transition-state theory on r2SCAN+rVV10 predicts that tricarbonyl(trimethylenemethane)ruthenium adsorbed on a full inhibitor layer of HCOOH (bound by HCOOH + NH2* → CHO2* + NH3; 4.3 per nm²), less one molecule per cell, on amorphous Si3N4 with 4.3 NH2 and 4.3 NH per nm² (1.16 nm² cell) (remark: not checked against measurements; one patch of a glass that a learned potential made; the slab has a lower form; with estimated vibrations) has an Arrhenius activation energy for molecular desorption (250 °C) of 0.55 eV, a log10 of the prefactor of molecular desorption in s⁻¹ at 250 °C of 17.6, a log10(k<sub>des</sub>/s⁻¹) for molecular desorption at 150 °C of 11.0, a log10(k<sub>des</sub>/s⁻¹) for molecular desorption at 250 °C of 12.3 and a log10(k<sub>des</sub>/s⁻¹) for molecular desorption at 350 °C of 13.1.
transition-state theory on r2SCAN+rVV10 predicts that (cyclopentadienyl)tris(dimethylamido)zirconium adsorbed on a full inhibitor layer of aniline (bound by aniline → C6H6N* + ½ H2; 2.0 per nm²), less one molecule per cell, on W (110), bare (1.48 nm² cell) (remark: not checked against measurements; with estimated vibrations) has an Arrhenius activation energy for molecular desorption (250 °C) of 1.75 eV, a log10 of the prefactor of molecular desorption in s⁻¹ at 250 °C of 24.1, a log10(k<sub>des</sub>/s⁻¹) for molecular desorption at 150 °C of 3.3, a log10(k<sub>des</sub>/s⁻¹) for molecular desorption at 250 °C of 7.3 and a log10(k<sub>des</sub>/s⁻¹) for molecular desorption at 350 °C of 10.0.
transition-state theory on ωB97M-V//r2SCAN+rVV10 gives tris(acetylacetonato)iridium adsorbed on a full inhibitor layer of (dimethylamino)trimethylsilane (bound by SiMe3(NMe2) + H* → SiC3H9* + C2H7N; 0.7 per nm²) on amorphous SiO<sub>2</sub> with a methylated surface, used as a model of SiOCH, having 2.8 Si-CH<sub>3</sub> and 1.4 OH per square nanometer (1.45 nm² cell) (remark: not checked against measurements; crowded by its periodic images; one patch of a glass that a learned potential made; the slab may have a lower form; with estimated vibrations) an Arrhenius activation energy for molecular desorption (250 °C) of 1.05 eV, a log10(k<sub>des</sub>/s⁻¹) for molecular desorption at 150 °C of 6.4, a log10(k<sub>des</sub>/s⁻¹) for molecular desorption at 250 °C of 8.8 and a log10(k<sub>des</sub>/s⁻¹) for molecular desorption at 350 °C of 10.4.
transition-state theory on rev-vdW-DF2//r2SCAN+rVV10 predicts that 1,3-dimethylimidazol-2-ylidene adsorbed on bare TiN(100) (1.16 nm² cell) (remark: not checked against measurements) has an Arrhenius activation energy for molecular desorption (250 °C) of 1.29 eV, a log10(k<sub>des</sub>/s⁻¹) for molecular desorption at 150 °C of 2.3, a log10(k<sub>des</sub>/s⁻¹) for molecular desorption at 250 °C of 5.3, a log10(k<sub>des</sub>/s⁻¹) for molecular desorption at 350 °C of 7.2 and a log10(k<sub>des</sub>/s⁻¹) for molecular desorption at 450 °C of 8.7.
transition-state theory on rev-vdW-DF2//r2SCAN+rVV10 predicts that bis(cyclopentadienyl)nickel adsorbed on bare Ru(0001) (1.01 nm² cell) (remark: this method missed its lab check on desorption; crowded by its periodic images; the adsorbed molecule has a nearly broken bond) has an Arrhenius activation energy for molecular desorption (250 °C) of 3.93 eV, a log10(k<sub>des</sub>/s⁻¹) for molecular desorption at 150 °C of -28.2, a log10(k<sub>des</sub>/s⁻¹) for molecular desorption at 250 °C of -19.2, a log10(k<sub>des</sub>/s⁻¹) for molecular desorption at 350 °C of -13.2 and a log10(k<sub>des</sub>/s⁻¹) for molecular desorption at 450 °C of -8.8.
transition-state theory on rev-vdW-DF2//r2SCAN+rVV10 gives HfCl4 adsorbed on a full inhibitor layer of trimethoxy(phenyl)silane (bound by SiPh(OMe)3 + H* → SiC8H11O2* + CH4O; 2.5 per nm²), less one molecule per cell, on amorphous HfO2 with 6.7 OH per nm² (1.19 nm² cell) (remark: not checked against measurements; one patch of a glass that a learned potential made; the reference layer relaxed to a lower form; with estimated vibrations) an Arrhenius activation energy for molecular desorption (250 °C) of 2.13 eV, a log10(k<sub>des</sub>/s⁻¹) for molecular desorption at 150 °C of -7.0, a log10(k<sub>des</sub>/s⁻¹) for molecular desorption at 250 °C of -2.2 and a log10(k<sub>des</sub>/s⁻¹) for molecular desorption at 350 °C of 1.1.
transition-state theory on r2SCAN+rVV10 predicts that MoOCl4 adsorbed on a full inhibitor layer of acetic acid (bound by AcOH + OH* → C2H3O2* + H2O; 5.4 per nm²) on amorphous Al2O3 with 7.2 OH per nm² (1.11 nm² cell) (remark: not checked against measurements; one patch of a glass that a learned potential made; the reference layer relaxed to a lower form; the slab has a lower form; with estimated vibrations) has an Arrhenius activation energy for molecular desorption (400 °C) of 0.97 eV, a log10 of the prefactor of molecular desorption in s⁻¹ at 400 °C of 17.5, a log10(k<sub>des</sub>/s⁻¹) for molecular desorption at 250 °C of 8.2, a log10(k<sub>des</sub>/s⁻¹) for molecular desorption at 400 °C of 10.3 and a log10(k<sub>des</sub>/s⁻¹) for molecular desorption at 550 °C of 11.6.
transition-state theory on r2SCAN+rVV10 gives MoO2Cl2 adsorbed on a full inhibitor layer of isopropanol (bound by iPrOH → C3H7O* + ½ H2; 3.9 per nm²), less one molecule per cell, on Mo (110), bare (1.54 nm² cell) (remark: not checked against measurements; the inhibitors move aside, over an unknown barrier; with estimated vibrations) an Arrhenius activation energy for molecular desorption (400 °C) of 4.42 eV, a log10 of the prefactor of molecular desorption in s⁻¹ at 400 °C of 18.2, a log10(k<sub>des</sub>/s⁻¹) for molecular desorption at 250 °C of -24.5, a log10(k<sub>des</sub>/s⁻¹) for molecular desorption at 400 °C of -14.9 and a log10(k<sub>des</sub>/s⁻¹) for molecular desorption at 550 °C of -8.9.
transition-state theory on rev-vdW-DF2//r2SCAN+rVV10 gives H2O adsorbed on a full inhibitor layer of 3-hexyne (bound by hexyne + H* → C6H11*; 3.0 per nm²) on hydroxylated monoclinic ZrO<sub>2</sub> (-111) surface with a bridging OH density of 4.5 nm⁻² (1.33 nm² cell) (remark: r2SCAN+rVV10 missed its lab check on layers' densities and losses) an Arrhenius activation energy for molecular desorption (250 °C) of 1.01 eV, a log10(k<sub>des</sub>/s⁻¹) for molecular desorption at 150 °C of 4.9, a log10(k<sub>des</sub>/s⁻¹) for molecular desorption at 250 °C of 7.2, a log10(k<sub>des</sub>/s⁻¹) for molecular desorption at 350 °C of 8.7 and a log10(k<sub>des</sub>/s⁻¹) for molecular desorption at 450 °C of 9.8.
transition-state theory on rev-vdW-DF2//r2SCAN+rVV10 predicts that (dimethylamino)trimethylsilane adsorbed on amorphous Ta<sub>2</sub>O<sub>5</sub> with 4.7 OH per 100 Å² of surface (1.27 nm² cell) (remark: not checked against measurements; one patch of a glass that a learned potential made; the slab has a lower form) has an Arrhenius activation energy for molecular desorption (250 °C) of 0.94 eV, a log10(k<sub>des</sub>/s⁻¹) for molecular desorption at 150 °C of 8.8, a log10(k<sub>des</sub>/s⁻¹) for molecular desorption at 250 °C of 11.0 and a log10(k<sub>des</sub>/s⁻¹) for molecular desorption at 350 °C of 12.4.